Simulation summary

HSE06 ΔSCF on r2SCAN geometries gives the O atom (of those within 4 Å) whose 1s level changes most at an O vacancy (charge +2) in amorphous In-Ga-Zn-O (In:Ga:Zn = 5:1:6) (remark: not checked against measurements; a learned potential made the glass; some sites aren't minima in HSE06; some sites include a lasting rearrangement of the glass) a 1σ scatter in ΔEB(O 1s) over 16 sites of 0.52 eV.
HSE06 ΔSCF on r2SCAN geometries predicts that the O atom (of those within 4 Å) whose 1s level changes most at an O vacancy holding one H (charge +1) in amorphous In-Ga-Zn-O (In:Ga:Zn = 2:1:3) (remark: not checked against measurements; a learned potential made the glass) has a 1σ scatter in ΔEB(O 1s) over 6 sites of 0.52 eV.
HSE06 ΔSCF on r2SCAN geometries gives a hydroxyl's O at an O vacancy holding two H (charge +2) in amorphous InGaZnO4 (cooled at 3 K/ps) (remark: a learned potential made the glass; some sites include a lasting rearrangement of the glass) a 1σ scatter in ΔEB(O 1s) over 7 sites of 0.50 eV.
HSE06 ΔSCF on r2SCAN geometries gives the O atom (of those within 4 Å) whose 1s level changes most at an O vacancy (charge +2) in a-In-Ga-O (cation ratio In:Ga = 3:1) (remark: not checked against measurements; a learned potential made the glass; some sites include a lasting rearrangement of the glass) a 1σ scatter in ΔEB(O 1s) over 16 sites of 0.35 eV.
LAK ΔSCF on r2SCAN geometries predicts that a hydroxyl's O at interstitial H (charge -1; with two electrons trapped on metals) in a-Ga-Zn-O (cation ratio Ga:Zn = 5:1) (remark: a learned potential made the glass; some sites may ionize in a larger cell; some sites include a lasting rearrangement of the glass; most sites are probably less stable than at charge +1) has a 1σ scatter in ΔEB(O 1s) over 8 sites of 0.74 eV.
r2SCAN ΔSCF predicts that a hydroxyl's O at interstitial H (charge +1) in amorphous In-Ga-Zn oxide (In:Ga:Zn = 3:1:1) (remark: a learned potential made the glass; some sites include a lasting rearrangement of the glass) has a 1σ scatter in ΔEB(O 1s) over 16 sites of 0.41 eV.
r2SCAN ΔSCF gives a hydroxyl's O at an O vacancy holding two H (charge +2) in amorphous In-Ga-Zn-O (In:Ga:Zn = 1:3:6) (remark: a learned potential made the glass; some sites aren't minima in HSE06; some sites include a lasting rearrangement of the glass) a 1σ scatter in ΔEB(O 1s) over 4 sites of 0.39 eV.
r2SCAN ΔSCF predicts that a hydroxyl's O at interstitial H (charge -1; with two electrons trapped on metals) in amorphous In-Zn oxide (In:Zn = 1:5) (remark: a learned potential made the glass; most sites may ionize in a larger cell; some sites include a lasting rearrangement of the glass; most sites are probably less stable than at charge +1) has a 1σ scatter in ΔEB(O 1s) over 8 sites of 0.45 eV.
r2SCAN ΔSCF gives the O atom (of those within 4 Å) whose 1s level changes most at an O vacancy holding one H (charge +1) in a-Ga-Zn-O (cation ratio Ga:Zn = 1:1) (remark: not checked against measurements; a learned potential made the glass; some sites include a lasting rearrangement of the glass) a 1σ scatter in ΔEB(O 1s) over 6 sites of 0.25 eV.
HSE06 ΔSCF on r2SCAN geometries predicts that the O atom (of those within 4 Å) whose 1s level changes most at interstitial H (charge -1) in a-In-Ga-O (cation ratio In:Ga = 1:5) (remark: not checked against measurements; a learned potential made the glass; some sites include a lasting rearrangement of the glass; most sites probably have a lower form) has a 1σ scatter in ΔEB(O 1s) over 8 sites of 0.39 eV.
r2SCAN ΔSCF gives the O atom (of those within 4 Å) whose 1s level changes most at an O vacancy holding one H (charge -1; with two electrons trapped on metals) in amorphous In-Ga-Zn-O (In:Ga:Zn = 2:1:1) (remark: not checked against measurements; a learned potential made the glass; most sites may ionize in a larger cell; some sites aren't minima in HSE06; some sites include a lasting rearrangement of the glass; most sites are probably less stable than at charge +1) a 1σ scatter in ΔEB(O 1s) over 17 sites of 0.49 eV.
LAK ΔSCF on r2SCAN geometries predicts that the O atom (of those within 4 Å) whose 1s level changes most at interstitial H (charge -1) in amorphous In-Ga-Zn oxide (In:Ga:Zn = 1:3:2) (remark: not checked against measurements; a learned potential made the glass; some sites aren't minima in HSE06; some sites include a lasting rearrangement of the glass; most sites probably have a lower form) has a 1σ scatter in ΔEB(O 1s) over 20 sites of 0.40 eV.
r2SCAN ΔSCF predicts that the O atom (of those within 4 Å) whose 1s level changes most at an O vacancy holding one H (charge -1; with two electrons trapped on metals) in amorphous In-Ga-Zn oxide (In:Ga:Zn = 1:2:1) (remark: not checked against measurements; a learned potential made the glass; some sites may ionize in a larger cell; some sites aren't minima in HSE06; some sites include a lasting rearrangement of the glass; most sites are probably less stable than at charge +1) has a 1σ scatter in ΔEB(O 1s) over 12 sites of 0.38 eV.
LAK ΔSCF on r2SCAN geometries gives a hydroxyl's O at interstitial H (charge +1) in amorphous In-Ga-Zn-O (In:Ga:Zn = 2:3:1) (remark: a learned potential made the glass; some sites include a lasting rearrangement of the glass) a 1σ scatter in ΔEB(O 1s) over 8 sites of 0.35 eV.
r2SCAN ΔSCF predicts that the O atom (of those within 4 Å) whose 1s level changes most at interstitial H (charge -1) in amorphous In-Ga-Zn-O (In:Ga:Zn = 10:1:1) (remark: not checked against measurements; a learned potential made the glass; some sites include a lasting rearrangement of the glass; most sites probably have a lower form) has a 1σ scatter in ΔEB(O 1s) over 15 sites of 0.48 eV.
r2SCAN ΔSCF gives the O atom (of those within 4 Å) whose 1s level changes most at an O vacancy (charge +2) in a-Ga-Zn-O (cation ratio Ga:Zn = 1:2) (remark: not checked against measurements; a learned potential made the glass; most sites include a lasting rearrangement of the glass) a 1σ scatter in ΔEB(O 1s) over 7 sites of 0.42 eV.
LAK ΔSCF on r2SCAN geometries gives a hydroxyl's O at an O vacancy holding two H (charge +2) in amorphous In-Ga-Zn-O (In:Ga:Zn = 2:1:2) (remark: a learned potential made the glass; some sites aren't minima in HSE06) a 1σ scatter in ΔEB(O 1s) over 4 sites of 0.31 eV.
LAK ΔSCF on r2SCAN geometries predicts that a hydroxyl's O at interstitial H (charge +1) in amorphous In-Ga-Zn-O (In:Ga:Zn = 3:1:2) (remark: a learned potential made the glass; some sites aren't minima in HSE06; some sites include a lasting rearrangement of the glass) has a 1σ scatter in ΔEB(O 1s) over 22 sites of 0.36 eV.
LAK ΔSCF on r2SCAN geometries gives the O atom (of those within 4 Å) whose 1s level changes most at interstitial H (charge -1) in amorphous In-Ga-Zn-O (In:Ga:Zn = 2:2:1) (remark: not checked against measurements; a learned potential made the glass; some sites aren't minima in HSE06; some sites include a lasting rearrangement of the glass; most sites probably have a lower form) a 1σ scatter in ΔEB(O 1s) over 32 sites of 0.45 eV.
r2SCAN ΔSCF gives a hydroxyl's O at interstitial H (charge -1; with two electrons trapped on metals) in amorphous In-Ga-Zn oxide (In:Ga:Zn = 4:1:1) (remark: a learned potential made the glass; some sites may ionize in a larger cell; some sites aren't minima in HSE06; some sites include a lasting rearrangement of the glass; most sites are probably less stable than at charge +1) a 1σ scatter in ΔEB(O 1s) over 16 sites of 0.46 eV.
HSE06 ΔSCF on r2SCAN geometries predicts that the O atom (of those within 4 Å) whose 1s level changes most at an O vacancy holding one H (charge -1; with two electrons trapped on metals) in amorphous In-Ga oxide (In:Ga = 1:1) (remark: not checked against measurements; a learned potential made the glass; some sites may ionize in a larger cell; most sites are probably less stable than at charge +1) has a 1σ scatter in ΔEB(O 1s) over 10 sites of 0.29 eV.